Calculated properties

1. amorphous In-Ga-Zn oxide (In:Ga:Zn = 1:2:1), O atom (bonded to 2 In and 1 Ga at 1.81 to 2.12 Å), defect-free, quenched sample 7: LAK on r2SCAN geometries (remark: such values missed their lab check; a learned potential made the glass) ¹⁷O quadrupolar coupling constant C_Q 4.80 MHz
2. amorphous ternary oxide containing indium and gallium in a mole ratio of 1 to 5, O atom (neighbours Ga at 1.88 Å (which has 4 O), Ga at 1.92 Å (4 O), In at 2.25 Å (5 O); H at 2.25 Å; 2.25 Å from the defect) at interstitial H (charge -1; as H on metal; nearest metals Ga at 1.7 Å, In at 1.8 Å, Ga at 2.3 Å, In at 2.8 Å and Ga at 3.6 Å): LAK on r2SCAN geometries (remark: such values missed their lab check; a learned potential made the glass; usually not the lowest form at this charge) ¹⁷O quadrupolar coupling constant C_Q 6.13 MHz, EFG tensor asymmetry 0.14
3. amorphous In-Zn oxide (In:Zn = 1:2), O atom (bonded to 1 In and 3 Zn; 3.00 Å from the defect) at an O vacancy holding one H (charge +1; as H on metal; the missing O was bonded to 4 Zn; nearest metals Zn at 1.9 Å, Zn at 1.9 Å, Zn at 2.0 Å, Zn at 2.5 Å and Zn at 3.5 Å): HSE06 on r2SCAN geometries (remark: such values missed their lab check; a learned potential made the glass; the sign means little, as η is near 1) ¹⁷O quadrupolar coupling constant C_Q -1.18 MHz
4. amorphous In-Ga-Zn oxide (In:Ga:Zn = 3:1:1), O atom (bonded to 2 In and 1 Ga; 2.80 Å from the defect) at an O vacancy holding one H (charge +1; as H on metal; the missing O was bonded to 3 In and 1 Zn; nearest metals In at 2.1 Å, In at 2.2 Å, Zn at 2.2 Å, In at 2.4 Å and Ga at 2.9 Å): HSE06 on r2SCAN geometries (remark: such values missed their lab check; a learned potential made the glass) ¹⁷O quadrupolar coupling constant C_Q 6.12 MHz